DFT results

rev-vdW-DF2 gives SnGeSb4S8 [Cm] a mass density of 4.634 g/cc, a ⟨d<sub>NN</sub>⟩ of 2.663 Å, an a-axis lattice constant of 25.47 Å, a b-axis length of 3.904 Å, a cell length c of 6.766 Å and an angle β between the conventional lattice vectors a and c of 95.14 degrees.
PBE gives a (001)-oriented slab of Nb (columbium) (thickness t ≈ 12 Å) an E<sub>vac</sub> − E<sub>F</sub> of 3.56 eV.
PBE gives the (010) surface of PtNiGeSi [Pmc21] (5.9 Å film) (remark: doubtful: it includes the strain energy of another functional's geometry) a specific surface energy of 1.73 J m⁻².
PBE+D3(BJ) predicts that MgAgSb [F-43m] has a DOS within ~0.2 eV of E<sub>F</sub> of 0.168 states/eV per atom and an average v<sub>F</sub> of 7.316 10⁵ m/s.
r2SCAN predicts that the (100) face of Fe<sub>3</sub>NiP<sub>2</sub> (iron nickel phosphide) [Pmn2<sub>1</sub>, #31] (3.5 Å thick) has a DOS within ~0.2 eV of E<sub>F</sub> of 0.819 states/eV per atom, a spin polarization around the Fermi energy of -18.32 % and a largest local magnetic moment (spin contribution) of 2.627 μB.
PBEsol gives Ge<sub>Al</sub> in intermetallic MgAl [R-3m, #166] (substitution level 1/16) (remark: doubtful: it includes the strain energy of another functional's geometry) a substitution energy E<sub>sub</sub> of -0.22 eV.
PBE+D3 predicts that Si<sub>2</sub>CGe [R3m, #160] has a DOS within ~0.4 eV of E<sub>F</sub> of 0.156 states/eV per atom.
PBE predicts that intermetallic Co<sub>2</sub>NiAl(100) surface [I4/mmm, #139] (7.1 Å thick) has a specific surface energy of 2.19 J m⁻².
PBE+D3(BJ) predicts that a freestanding sheet of BiSb<sub>3</sub>S<sub>3</sub>Te<sub>3</sub> [Cm, #8] (number of layers: 1) (remark: doubtful) has an EA of 4.95 eV.
LDA predicts that Nb<sub>2</sub>AsP [Imm2, #44] has an a-axis lattice constant of 3.335 Å, a b-axis length of 3.377 Å, a cell length c of 11.38 Å, a mass density of 7.560 g/cc, a ⟨d<sub>NN</sub>⟩ of 2.526 Å and a smallest interatomic separation of 2.501 Å.
PBEsol predicts that the (11-20) surface of In2CS [P3m1] (7.6 Å film) has a ⟨d<sub>NN</sub>⟩ of 2.235 Å, a slab thickness between the outermost nuclei of 6.040 Å and a smallest interatomic separation of 2.092 Å.
PBE predicts that GaAlNAs [R3m, #160] has an average volume per atom of 16.6 Å³ per atom.
PBE gives Cd<sub>Al</sub> in intermetallic RhCuAl<sub>4</sub> [I422, #97] (substitution level 1/16) a DOS within ~0.4 eV of E<sub>F</sub> of 0.423 states/eV per atom.
PBE0@PBE gives Al substituting for Ga in chalcopyrite LiGaTe2 [I-42d] (1 in 10) a calculated maximum bandgap in the neighbourhood of the Fermi energy of 3.117 eV and a calculated energy gap between occupied and unoccupied states of 3.117 eV. When undoped LiGaTe2 (chalcopyrite, I-42d) is measured, the band gap is 2.31 eV.
PBE gives Sr<sub>2</sub>F<sub>3</sub>Cl [R3m, #160] (remark: doubtful) a hole conductivity effective mass (directional harmonic mean) of 2.851 m_0.
MACE-MPA-0 (machine-learned potential) gives intermetallic RuNiAl<sub>2</sub>(110) surface [P4/mmm, #123] (6.3 Å thick) a specific surface energy of 1.94 J m⁻².
optB88-vdW predicts that P substituting for O (site 3 of 3) in BaSrTi2O6 [Amm2] (4.17% P) has a net magnetic moment of the simulation cell (spin only) of 1 μB and a largest local magnetic moment (spin contribution) of 0.533 μB.
PBEsol predicts that the (100) face of VNbO<sub>4</sub> (vanadium niobium oxide) [Imm2, #44] (4.0 Å thick) has a largest local magnetic moment (spin contribution) of 1.600 μB.
PBEsol+D3 predicts that the (010) face of MgCdZn<sub>2</sub>O<sub>4</sub> (magnesium cadmium zinc oxide) [Amm2, #38] (11.8 Å thick) (remark: doubtful: it includes the strain energy of another functional's geometry) has a specific surface energy of 2.65 J m⁻².
PBEsol predicts that 2H-germanium(11-20) surface (8.0 Å slab, dangling bonds saturated with H) has an E<sub>vac</sub> − E<sub>VBM</sub> of 4.64 eV.
PBEsol+U gives VNbO5 [P1] an average volume per atom of 13.0 Å³ per atom.
revTPSS gives a neutral Al-on-Sb antisite in Al2SbP [P-4m2] (32-atom cell, from the pure elements) (remark: doubtful: it includes the strain energy of another functional's geometry) a defect formation enthalpy ΔH<sub>f</sub> of 2.54 eV.
LDA predicts that PtNiSi<sub>2</sub> (platinum nickel silicide) [Pmn2<sub>1</sub>, #31] (remark: doubtful: it includes the strain energy of another functional's geometry) has an E<sub>f</sub> of -0.63 eV/atom.
PBE gives the (100) face of PtNiAlAs (platinum nickel aluminum arsenide) [Pmn2<sub>1</sub>, #31] (3.7 Å thick) a ⟨d<sub>NN</sub>⟩ of 2.430 Å, a slab thickness between the outermost nuclei of 2.744 Å and a smallest interatomic separation of 2.424 Å.
WC predicts that MgV2O6 [C2/m] has a calculated maximum bandgap in the neighbourhood of the Fermi energy of 2.479 eV and a calculated energy gap between occupied and unoccupied states of 2.479 eV.
r2SCAN+D3(BJ) gives ZrSnS<sub>2</sub>Se<sub>2</sub> [P2/m, #10] (remark: doubtful) a DOS within ~0.4 eV of E<sub>F</sub> of 0.092 states/eV per atom.
PBEsol+U predicts that a freestanding sheet of WMoS<sub>4</sub> (tungsten molybdenum sulfide) has an E<sub>vac</sub> − E<sub>VBM</sub> of 5.81 eV.
LDA gives Cd<sub>2</sub>SSe [P4/mmm, #123] (remark: doubtful: it includes the strain energy of another functional's geometry) an E<sub>f</sub> of -0.51 eV/atom.
PBEsol gives the (111) surface of MoIr3 [Pm-3m] (8.9 Å film) a DOS within ~0.2 eV of E<sub>F</sub> of 0.707 states/eV per atom.
r2SCAN+D3(BJ) predicts that Sn substituting for Ti in ZrTiSe3Te [Pm] (1 in 4) has an a-axis lattice constant of 6.326 Å, a b-axis length of 3.753 Å, a cell length c of 6.519 Å, a mean dopant–neighbour distance over the 6 closest atoms of 2.759 Å and a per-atom volume change ΔV/V<sub>0</sub> of 2.793 %.
PBE+D3 predicts that Sb<sub>Ge</sub> (site 2 of 2) in CdGeAs<sub>2</sub> (cadmium germanium diarsenide) [Amm2, #38] (substitution level 1/8) has a DOS within ~0.4 eV of E<sub>F</sub> of 0.298 states/eV per atom.
LDA gives a freestanding sheet of CrPS<sub>4</sub> (chromium phosphorus tetrasulfide) [C2/m, #12] (2L) an E<sub>vac</sub> − E<sub>VBM</sub> of 5.74 eV.